Computed values

Calculations on Zr3FeAl3Si2 (space group P-62m) with r2SCAN+rVV10 yield an electronic density of states near the Fermi level (within about 0.2 eV) of 0.598 states/eV per atom.
Calculations on a thin film exposing the (100) face of intermetallic Au₈Ag₃ (parent-cubic {510} orientation, thickness of about 13 Å, with replacement of the outermost gold by platinum) with DFT (PBEsol) yield an electronic density of states near the Fermi level (within about 0.2 eV) of 0.314 states/eV per atom.
With BEEF-vdW, we obtain for the (101̄0) surface plane of lanthanum copper phosphide (La₂Cu₆P₃) (space group #189) (6.2 Å thin film) an electronic density of states near the Fermi level (within about 0.2 eV) of 0.433 states/eV per atom.
Calculations on intermetallic Pd₂NiAu (space group #166) with hybrid DFT (HSE06) (remark: doubtful: the cells may be in different spin or electronic states, so their differences needn't come from the stated change) yield an electronic density of states near the Fermi level (within about 0.2 eV) of 0.273 states/eV per atom, an electron spin polarization in an energy window around EF of -18.56 % and a maximum spin magnetic moment on a single atom of 1.397 μB.